Simulation summary

With r2SCAN+rVV10, we obtain for (Ca, Ti)-codoped GaN in the rocksalt structure (25% and 25% of cation sites, respectively) (zero stress, one Ga24Ca12Ti12N48 special quasirandom structure (SQS)) a Q_Bader(Ga), mean of 1.63 e, a Q_Bader(Ti), mean of 2.06 e, a Q_Bader(Ca), mean of 1.44 e and a Q_Bader(N), mean of -1.69 e.

Calculations on planar-constrained hexagonal h-GaN doped with Ge on 18.8% of cation sites and charge-balanced by 6.25% cation vacancies (zero stress, one Ga36Ge9N48 special quasirandom structure (SQS)) with r2SCAN+rVV10 yield a Q_Bader(Ga), mean of 1.71 e, a Q_Bader(Ge), mean of 2.11 e and a Q_Bader(N), mean of -1.68 e.

Calculations on yttrium-doped GaN, hexagonal BN-like polymorph with planarity enforced, 8.33% cation-site doping (in-plane cell vectors of the wurtzite phase's (0001) plane scaled by 0% biaxial strain, one special quasi-random Ga44Y4N48 cell) with r2SCAN+rVV10 yield a Q_Bader(Ga), mean of 1.68 e, a Q_Bader(Y), mean of 2.00 e and a Q_Bader(N), mean of -1.71 e.

With r2SCAN+rVV10, we obtain for wurtzite Ga0.75Sc0.25N with Al on 16.7% of the cation sites (stress-free, one quasi-random Ga28Sc12Al8N48 cell) a Q_Bader(Ga), mean of 1.64 e, a Q_Bader(Al), mean of 2.49 e, a Q_Bader(Sc), mean of 1.89 e and a Q_Bader(N), mean of -1.85 e.

With r2SCAN+rVV10, we obtain for Ga:ZrO2 in the antipolar Pbca phase, 6.25 cation% Ga, with compensating V_O on 1.56% of O sites (zero stress, one Zr30Ga2O63 special quasirandom structure (SQS)) a Q_Bader(Ga), mean of 2.00 e, a Q_Bader(Zr), mean of 2.69 e and a Q_Bader(O), mean of -1.34 e.

Calculations on wurtzite GaN alloyed with Y at 33.3% of the cation sites (film orientation (0001), 0% biaxial strain, Ga32Y16N48 simulation cell, one quasi-random structure) with r2SCAN+rVV10 yield a Q_Bader(Ga), mean of 1.61 e, a Q_Bader(Y), mean of 1.98 e and a Q_Bader(N), mean of -1.73 e.

Calculations on indium-doped Ga0.75Sc0.25N, hexagonal BN-like polymorph with planarity enforced, 12.5% cation-site doping (zero stress, one Ga30Sc12In6N48 special quasirandom structure (SQS)) with r2SCAN+rVV10 yield a Q_Bader(Ga), mean of 1.67 e, a Q_Bader(In), mean of 1.62 e, a Q_Bader(Sc), mean of 1.90 e and a Q_Bader(N), mean of -1.72 e.

With r2SCAN+rVV10, we obtain for wurtzite GaN alloyed with Y at 16.7% of the cation sites (zero stress, one Ga40Y8N48 special quasirandom structure (SQS)) a Q_Bader(Ga), mean of 1.64 e, a Q_Bader(Y), mean of 2.00 e and a Q_Bader(N), mean of -1.70 e.

Calculations on a random zinc-blende GaAs0.25Sb0.75 alloy with r2SCAN yield a ⟨q_Bader(Ga)⟩ of 0.47 e, a ⟨q_Bader(As)⟩ of -0.73 e and a ⟨q_Bader(Sb)⟩ of -0.39 e.

Calculations on wurtzite GaN alloyed with Sc at 50% of the cation sites (film orientation (0001), -3% biaxial strain, Ga24Sc24N48 simulation cell, one quasi-random structure) with r2SCAN+rVV10 yield a Q_Bader(Ga), mean of 1.64 e, a Q_Bader(Sc), mean of 1.87 e and a Q_Bader(N), mean of -1.76 e.

Calculations on wurtzite GaN with Sc on 25% of the cation sites ((0001) film at +3% biaxial strain, one quasi-random Ga36Sc12N48 cell) with r2SCAN+rVV10 yield a Q_Bader(Ga), mean of 1.64 e, a Q_Bader(Sc), mean of 1.91 e and a Q_Bader(N), mean of -1.71 e.

Calculations on zinc blende Ga0.75Sc0.25N with Gd on 2.08% of the cation sites (stress-free, one quasi-random Ga35Sc12GdN48 cell) with r2SCAN+rVV10 yield a Q_Bader(Ga), mean of 1.62 e, a Q_Bader(Sc), mean of 1.88 e, a Q_Bader(Gd), mean of 1.85 e and a Q_Bader(N), mean of -1.69 e.

With r2SCAN+rVV10, we obtain for monoclinic (P21/c) Hf0.5Zr0.5O2 with Ga on 12.5% of the cation sites and compensating vacancies on 3.12% of the O sites (clamped to the polar phase's (111) plane at 0% biaxial strain, in its own lowest orientation, one quasi-random Hf14Zr14Ga4O62 cell) (remark: the monoclinic phase is strongly distorted) a Q_Bader(Ga), mean of 2.00 e, a Q_Bader(Hf), mean of 2.72 e, a Q_Bader(Zr), mean of 2.68 e and a Q_Bader(O), mean of -1.35 e.

Calculations on lanthanum-doped GaN, hexagonal BN-like polymorph with planarity enforced, 8.33% cation-site doping (in-plane cell vectors of the wurtzite phase's (0001) plane scaled by +2% biaxial strain, one special quasi-random Ga44La4N48 cell) with r2SCAN+rVV10 yield a Q_Bader(Ga), mean of 1.67 e, a Q_Bader(La), mean of 1.85 e and a Q_Bader(N), mean of -1.69 e.

With r2SCAN+rVV10, we obtain for layered hexagonal (held flat) GaN with Ca on 8.33% of the cation sites and Si on 8.33% of the cation sites (stress-free, one quasi-random Ga40Ca4Si4N48 cell) a Q_Bader(Ga), mean of 1.69 e, a Q_Bader(Ca), mean of 1.42 e, a Q_Bader(Si), mean of 3.11 e and a Q_Bader(N), mean of -1.78 e.

With r2SCAN+rVV10, we obtain for sphalerite-type GaN with In occupying 50% of the cation sublattice (zero stress, one Ga24In24N48 special quasirandom structure (SQS)) a Q_Bader(Ga), mean of 1.64 e, a Q_Bader(In), mean of 1.54 e and a Q_Bader(N), mean of -1.59 e.